[GGA-PBEsol] orthorhombic GaAl3PAs3 (Amm2), -1.5% equibiaxial strain in (001) (remark: without LO-TO splitting): highest-frequency Γ mode without LO–TO splitting = 412 1/cm
[MS-B86bl] Be2Ta (P6/mmm): volume = 11.4 A^3/atom
[PET-OMat-S (machine-learned potential)] NbNi2Si2 (P4/mbm): Voigt–Reuss–Hill shear modulus = 73.50 GPa, Hill-averaged Young's modulus = 194.7 GPa, C11 = 348.6 GPa, C12 = 121.7 GPa, C13 = 104.4 GPa, C33 = 309.2 GPa
[HSE06 hybrid DFT] orthorhombic BaCaAuAg (Amm2) (remark: doubtful: it includes the strain energy of another functional's geometry): formation energy per atom = -0.46 eV per atom
[r2SCAN meta-GGA] tetragonal Ba2YTaO6 (I4/m) (remark: without LO-TO splitting): highest-frequency Γ mode without LO–TO splitting = 815 1/cm
[HSE06+D3] N3Cl (Cmc21), at 2 GPa (remark: without LO-TO splitting): highest-frequency Γ mode without LO–TO splitting = 2353 1/cm
[HSE06+D3(BJ)] Al3VO4Cl4 (Fmm2) (remark: without LO-TO splitting): highest-frequency Γ mode without LO–TO splitting = 793 1/cm
[PET-OMAD-S+D3(BJ) (machine-learned potential)] tetragonal In6P2As3Sb (P-4m2) (remark: without LO-TO splitting): highest-frequency Γ mode without LO–TO splitting = 316 1/cm
[GGA-PBEsol] rhombohedral La2Sc3In2N7 (R3m), constrained to the Y2Sc3In2N7 lattice (remark: without LO-TO splitting): highest-frequency Γ mode without LO–TO splitting = 613 1/cm
[r2SCAN meta-GGA] Pb2CdS3 (Immm), +4.5% biaxial strain in the (001) plane: first-shell Cd bond distance (max.) = 3.081 Å, out-of-plane strain normal to (001) = -3.147 %
[HSE06 hybrid DFT] trigonal MgZn2As2 (P-3m1): electron band mass = 0.17 m_e
[TASK] Sr6AsP3 (Cm): harmonic mean of the directional hole effective masses = 0.554 m_e
[r2SCAN meta-GGA] Ba2Ni3Ga (Pmm2): near-Fermi-level density of states (DOS, window half-width ≈ 0.2 eV) = 0.797 states/eV per atom, Voigt–Reuss–Hill shear modulus = 21.32 GPa, Hill-averaged Young's modulus = 56.64 GPa, Poisson's ratio (Voigt–Reuss–Hill average) = 0.328, polycrystalline longitudinal elastic wave velocity v_l = 3.677 km/s, v_t (polycrystal) = 1.860 km/s
[MACE-MPA-0 (machine-learned potential)] CaTaVO6 (Cm) (remark: doubtful: the cell and its end members may not have kept one structure): energy of mixing ΔE_mix (reference states: CaV2O6 and CaTa2O6, both in space group C2/m) = 28.23 meV atom⁻¹
[HSE03] rhombohedral CaMgPH (R-3m), biaxially strained by +2% in the (11-20) plane, cell otherwise fixed: calculated minimum direct energy gap = 2.916 eV, E_strain = 5.510 meV atom⁻¹, mean in-plane normal stress in the tension-positive convention = 2.274 GPa
[BEEF-vdW] Ti2Ge (I4/mmm): near-Fermi-level density of states (DOS, window half-width ≈ 0.2 eV) = 0.710 states/eV per atom, average Fermi velocity = 2.177 10⁵ m/s, direction-averaged ω_p = 2.490 eV, bare in-plane plasma frequency ω_p,ab = 2.143 eV, Drude plasma energy ħω_p along the c axis = 3.069 eV, ρ_0λ averaged over transport directions = 21.98 10⁻¹⁶ Ω m²
[optB88-vdW] trigonal Hf4Ga2CN (P-3m1) (remark: doubtful: the average over energy may be far from the value at the Fermi level itself, and can even change the other way): near-Fermi-level density of states (DOS, window half-width ≈ 0.2 eV) = 0.336 states/eV per atom
[GGA-PBEsol] cubic TiAl3, uniaxial strain ∥ [110]: +0.5%: volume = 15.5 A^3/atom
[HSE06 hybrid DFT] wurtzite MgTe, biaxially strained by +1.5% in the (0001) plane, cell otherwise fixed: calculated minimum direct energy gap = 3.109 eV, E_strain = 3.912 meV atom⁻¹, mean in-plane normal stress in the tension-positive convention = 1.231 GPa [measured: unstrained MgTe (β, wurtzite, P63mc): band gap = 3.49 eV (direct)]
[r2SCAN meta-GGA] tetragonal LuPd2Ga2 (I4/mmm), constrained to the LuPd2Si2 lattice: 300 K lattice-scattering resistivity in the basal plane = 25.23 micro-ohm cm, 300 K lattice-scattering resistivity along c = 18.81 micro-ohm cm, total EPC strength λ = 0.572, electron MFP at 300 K = 5.673 nm
[SG4] Ge2BiInTe5 (Cm): volume = 29.5 A^3/atom
[r2SCAN meta-GGA] tetragonal MgGa2SiN4 (I-42m), -1.5% equibiaxial strain in (001): volume = 10.8 A^3/atom
[SOGGA] Ga6NPSb4 (Pmm2): volume = 23.2 A^3/atom
[rVV10] monoclinic AgAuCl4 (C2/c), biaxially strained by +2% in the (001) plane, cell otherwise fixed: E_strain = 2.577 meV atom⁻¹, mean in-plane normal stress in the tension-positive convention = 0.777 GPa